{"compound": "Sc3NbFe2Si4 (scandium niobium iron silicide)", "space_group": "Cm, No. 8", "method": "r2SCAN meta-GGA", "maximum local moment m_max [Bohr magnetons]": 1.88, "saturation magnetic polarisation J_s [T]": 0.00, "absolute spin polarisation at the Fermi level [%]": 0.0, "energy of the lowest non-ferromagnetic order relative to the ferromagnetic state [meV per magnetic atom]": -71}
{"compound": "intermetallic Pa3Au", "space_group": "Cccm, No. 66", "system": "spin polarisation off", "method": "r2SCAN meta-GGA", "enthalpy of formation [eV/atom]": 0.03}
{"compound": "scheelite-type BiAsO4", "method": "r²SCAN with spin-orbit coupling", "VBM spin splitting (r2SCAN) [meV]": 0.000, "α_R (VBM, r2SCAN) [eV Å]": 0.00, "r2SCAN spin splitting at the conduction band minimum [meV]": 0.000, "r²SCAN conduction-band-edge Rashba constant [eV Å]": 0.00, "ΔE_valley (VBM, r2SCAN) [meV]": 0.000}
{"compound": "Ba2VO4 (barium vanadium oxide)", "space_group": "I4/mmm, No. 139", "method": "r2SCAN meta-GGA", "net magnetization [μ_B/atom]": 0.00}